First-principles data

Crystal	Symmetry	Method	Result
LaMn₂GeSi	I4mm, No. 107	PBEsol+SOC	near-Fermi-level density of states (DOS, window half-width ≈ 0.2 eV) 0.637 states/eV per atom; highest spin moment of any atom 1.899 μB; largest orbital moment magnitude on any atom 0.027 μB
Zr3In	P63/mmc	MS1	reflectance at 589 nm 54.90 %; real part of the complex refractive index at 589 nm 3.194; optical extinction coefficient at a wavelength of 589 nm 3.276; real part of the complex refractive index at 193 nm 1.772; optical extinction coefficient at a wavelength of 193 nm 2.221